At the r²SCAN level, neutral V_Ta (site 2 of 2) in Ta3NbCo12 [P-6m2, No. 187] (48-atom supercell) shows a density of states within about 0.4 eV of the Fermi level of 0.792 states/eV per atom, a spin polarisation near the Fermi level of -60.03 %, a net spin moment of the cell of 27.2 μB and a largest spin moment on one atom of 1.325 μB.
According to r2SCAN+SOC, the (100) surface of orthorhombic calcium ferrate(IV) (slab thickness = 5.3 Å) has a surface energy of 0.94 J/m2.